Y4SnSe2S (Imma) was studied in r2SCAN+rVV10, where its intraband plasma frequency equals 3.39 eV, its Fermi velocity vF (rms) equals 5.83 ×10⁵ m/s, its ρ0λ product equals 26.5 ×10⁻¹⁶ Ω m², its minimum plasma energy ħω_p equals 3.18 eV, its plasma frequency along the direction where it is highest equals 3.57 eV and its product of resistivity and electron mean free path along the most favourable axis equals 23.3 ×10⁻¹⁶ Ω m². Within r2SCAN, Nb6RhPd (I4/mmm, no. 139) is found to have an intraband plasma frequency of 4.33 eV, a Fermi velocity vF (rms) of 3.41 ×10⁵ m/s, a ρ0λ product of 10.0 ×10⁻¹⁶ Ω m², a minimum plasma energy ħω_p of 3.69 eV, a plasma frequency along the direction where it is highest of 4.62 eV and a product of resistivity and electron mean free path along the most favourable axis of 9.01 ×10⁻¹⁶ Ω m². LaPd10Cu2 (Fmmm, no. 69) was studied in r2SCAN, where its intraband plasma frequency equals 3.13 eV, its Fermi velocity vF (rms) equals 2.61 ×10⁵ m/s, its ρ0λ product equals 15.6 ×10⁻¹⁶ Ω m², its minimum plasma energy ħω_p equals 2.68 eV, its plasma frequency along the direction where it is highest equals 3.69 eV and its product of resistivity and electron mean free path along the most favourable axis equals 13.3 ×10⁻¹⁶ Ω m². Au7GaSn2Sb2 (I4/mmm) was studied in r2SCAN, where its intraband plasma frequency equals 6.20 eV, its Fermi velocity vF (rms) equals 9.24 ×10⁵ m/s, its ρ0λ product equals 12.4 ×10⁻¹⁶ Ω m², its minimum plasma energy ħω_p equals 3.45 eV, its plasma frequency along the direction where it is highest equals 7.19 eV and its product of resistivity and electron mean free path along the most favourable axis equals 9.47 ×10⁻¹⁶ Ω m². Within r2SCAN, Li2CePaSe4 (P2/m, no. 10) is found to have an intraband plasma frequency of 0.76 eV, a Fermi velocity vF (rms) of 1.52 ×10⁵ m/s, a ρ0λ product of 146 ×10⁻¹⁶ Ω m², a minimum plasma energy ħω_p of 0.68 eV, a plasma frequency along the direction where it is highest of 0.80 eV and a product of resistivity and electron mean free path along the most favourable axis of 123 ×10⁻¹⁶ Ω m². Within r2SCAN, Ca2Pt3AgSn4 (P-4m2) is found to have an intraband plasma frequency of 4.69 eV, a Fermi velocity vF (rms) of 6.80 ×10⁵ m/s, a ρ0λ product of 15.7 ×10⁻¹⁶ Ω m², a minimum plasma energy ħω_p of 3.02 eV, a plasma frequency along the direction where it is highest of 5.33 eV and a product of resistivity and electron mean free path along the most favourable axis of 12.1 ×10⁻¹⁶ Ω m². Within r2SCAN, Sr4AuN (I41/a, no. 88) is found to have an intraband plasma frequency of 1.58 eV, a Fermi velocity vF (rms) of 2.89 ×10⁵ m/s, a ρ0λ product of 62.0 ×10⁻¹⁶ Ω m², a minimum plasma energy ħω_p of 1.22 eV, a plasma frequency along the direction where it is highest of 1.73 eV and a product of resistivity and electron mean free path along the most favourable axis of 52.9 ×10⁻¹⁶ Ω m². BaCa4Ag2 (P21/m, no. 11) was studied in r2SCAN, where its intraband plasma frequency equals 2.48 eV, its Fermi velocity vF (rms) equals 3.17 ×10⁵ m/s, its ρ0λ product equals 27.4 ×10⁻¹⁶ Ω m², its minimum plasma energy ħω_p equals 2.22 eV, its plasma frequency along the direction where it is highest equals 2.65 eV and its product of resistivity and electron mean free path along the most favourable axis equals 24.2 ×10⁻¹⁶ Ω m². Sr5Ag2Ga2 (Cmce, no. 64) was studied in r2SCAN, where its intraband plasma frequency equals 1.84 eV, its Fermi velocity vF (rms) equals 2.28 ×10⁵ m/s, its ρ0λ product equals 36.4 ×10⁻¹⁶ Ω m², its minimum plasma energy ħω_p equals 1.65 eV, its plasma frequency along the direction where it is highest equals 2.04 eV and its product of resistivity and electron mean free path along the most favourable axis equals 29.5 ×10⁻¹⁶ Ω m². DyHg (Pm-3m, no. 221) was studied in r2SCAN, where its intraband plasma frequency equals 4.77 eV, its Fermi velocity vF (rms) equals 5.59 ×10⁵ m/s and its ρ0λ product equals 12.8 ×10⁻¹⁶ Ω m². Pd5SnTe (P4/mmm, no. 123) was studied in r2SCAN, where its intraband plasma frequency equals 4.88 eV, its Fermi velocity vF (rms) equals 5.28 ×10⁵ m/s, its ρ0λ product equals 11.5 ×10⁻¹⁶ Ω m², its minimum plasma energy ħω_p equals 4.86 eV, its plasma frequency along the direction where it is highest equals 4.91 eV and its product of resistivity and electron mean free path along the most favourable axis equals 11.1 ×10⁻¹⁶ Ω m². Within r2SCAN, BaRh2Sb2 (P4/nmm) is found to have an intraband plasma frequency of 3.86 eV, a Fermi velocity vF (rms) of 4.55 ×10⁵ m/s, a ρ0λ product of 15.6 ×10⁻¹⁶ Ω m², a minimum plasma energy ħω_p of 2.27 eV, a plasma frequency along the direction where it is highest of 4.45 eV and a product of resistivity and electron mean free path along the most favourable axis of 11.5 ×10⁻¹⁶ Ω m².